We ran DFT (PBEsol) on a (100) film of SrPdZnSn2 (about 9 Å thick (on the ordered crystal's own axes), with Au for the outermost Pd) and found that its electronic density of states near the Fermi level (within about 0.2 eV) is 0.473 states/eV per atom.
We ran DFT (PBEsol) on a (100)-oriented surface of BaIrRhB2 in I-4m2 (t_film = 7.8 Å) and found that its electronic density of states near the Fermi level (within about 0.2 eV) is 0.346 states/eV per atom.
When the (110) surface of Y4HfN5 in I4/m (21.3 Å film) is calculated with HSE12s, the electronic density of states near the Fermi level (within about 0.2 eV) is 0.194 states/eV per atom.
We ran DFT-LDA on a (001)-oriented surface of ZrTaSi in I4/mmm (t_film = 14.6 Å) (remark: doubtful) and found that its electronic density of states near the Fermi level (within about 0.2 eV) is 0.617 states/eV per atom.
We ran HSE06 hybrid DFT on a (110)-oriented surface of Mg4ScSe5 in I4/mmm (t_film = 10.8 Å) and found that its electronic density of states near the Fermi level (within about 0.2 eV) is 0.275 states/eV per atom.
When MnFe2CoNi2 in P4mm is calculated with HSE06 hybrid DFT, the electronic density of states near the Fermi level (within about 0.2 eV) is 0.402 states/eV per atom, the spin polarisation near the Fermi level is -51.41 % and the maximum atom-resolved spin moment is 3.679 μB.
When a (10-10)-oriented surface of dihafnium nitride in P-3m1 (t_film = 11.1 Å) is calculated with r2SCAN+SOC, the electronic density of states near the Fermi level (within about 0.2 eV) is 0.840 states/eV per atom.
When a (100)-oriented surface of InAlAsSb in Pmmn (t_film = 22.5 Å) is calculated with DFT-LDA (remark: doubtful), the electronic density of states near the Fermi level (within about 0.2 eV) is 0.372 states/eV per atom.
We ran r2SCAN meta-GGA on the (10-10) surface of MgY4Zn2Al in R-3m (7.3 Å film) and found that its electronic density of states near the Fermi level (within about 0.2 eV) is 0.995 states/eV per atom.
When the (100) surface of Ca2Rh2Sb in C2/c (19.2 Å film) is calculated with r2SCAN meta-GGA, the electronic density of states near the Fermi level (within about 0.2 eV) is 0.348 states/eV per atom.
We ran DFT (PBEsol) on the (0001) surface of VRu3 in P63/mmc (8.4 Å film) and found that its electronic density of states near the Fermi level (within about 0.2 eV) is 0.950 states/eV per atom.
When a (10-11)-oriented surface of Ti2PdCu2Zn2 in R-3m (t_film = 10.8 Å) is calculated with DFT (PBEsol), the electronic density of states near the Fermi level (within about 0.2 eV) is 0.801 states/eV per atom and the maximum atom-resolved spin moment is 0.467 μB.